crystal & space group & case & theory & result \\
\hline
ordered Mg$_{0.5}$Zn$_{0.5}$Li$_{3}$ & P4/mmm & - & PBEsol & formation energy -0.05 eV atom⁻¹ \\
Mn2AuIn & P4/mmm & -1% biaxial strain in the (110) plane & PBE & density of states N(E) averaged over approximately E$_{F}$ ± 0.4 eV 0.588 states/eV per atom; largest local magnetic moment (spin contribution) 3.632 μ_B; strain energy 2.182 meV atom⁻¹; half-trace of the in-plane stress tensor (compression negative) -1.994 GPa \\